With r²SCAN, we obtain for WNi$_2$Cu [P4/mmm, #123] an E$_{form}$ of 0.05 eV per atom.
With PBEsol, we obtain for Cd3BeSe4 [R3m] an E$_{form}$ of -0.54 eV per atom.
Calculations on W$_2$RhCu [I4/mmm, #139] with MACE-MPA-0 (machine-learned potential) yield an E$_{form}$ of 0.13 eV per atom.
With rev-vdW-DF2, we obtain for GaPSiSe [P3m1, #156] an E$_{form}$ of -0.31 eV per atom.
Calculations on RbKAgTiOF$_5$ [Imm2, #44] with PBEsol yield an E$_{form}$ of -2.68 eV per atom.
Calculations on Al2 Ga1 In1 Sb4 [I-4] with LDA (remark: doubtful: it includes the strain energy of another functional's geometry) yield an E$_{form}$ of -0.15 eV per atom.
Calculations on SrMo$_2$Si$_2$C [P4/mmm, #123] with BLYP yield an E$_{form}$ of -0.26 eV per atom.
Calculations on SrKTlO2 [C2/m] with rVV10 yield an E$_{form}$ of -1.87 eV per atom.